Calculated properties

Calculations on a neutral Ir vacancy (V_Ir) in Ba2IrO6 in P63mc, #186 (54 atoms/cell) with PBEsol yield an electronic density of states near the Fermi level (within about 0.4 eV) of 0.526 states/eV per atom. Calculations on PbSnSe2 in Cmmm, #65 with HSE06 (remark: doubtful: it includes the strain energy of another functional's geometry) yield a formation enthalpy of -0.50 eV/atom. Calculations on Ir4Zn3Si in I4/mmm, #139 with r²SCAN+D3(BJ)+SOC yield an electronic density of states near the Fermi level (within about 0.4 eV) of 0.300 states/eV per atom. Calculations on the (11-20) surface plane of ordered In0.2Ga0.2Al0.6Sb in R3m, #160 (d_slab = 8.8 Å) with LDA yield an electron affinity of 4.24 eV. Calculations on a substitutional Au impurity at the B site (Au_B) (site 1 of 2) in BN in P-6m2, #187 (x_Au = 12.5%) with r²SCAN (remark: doubtful) yield a total magnetic moment per cell of 0.389 Bohr magnetons and a highest spin moment of any atom of 0.080 Bohr magnetons. With HSE06, we obtain for the (0 0 1) surface plane of CoGe in Pnma, #62 (d_slab = 6.0 Å) (remark: doubtful: it includes the strain energy of another functional's geometry) a surface energy σ of 2.01 J/m^2. When undoped Ca2SnS4 (orthorhombic) is measured, the band gap is 2.32 eV. Calculations on a neutral S self-interstitial (S_i) in Ca2SnS4 in Ama2, #40 (28 atoms/cell) with DD-r²SCANH+SOC yield a theoretical largest eigenvalue gap in the neighborhood of the Fermi level of 3.823 eV and a theoretical HOMO-LUMO gap of 3.823 eV. Calculations on PbCl2F in I4/mmm, #139 with r²SCAN yield an atomic volume of 32.4 Å^3/atom.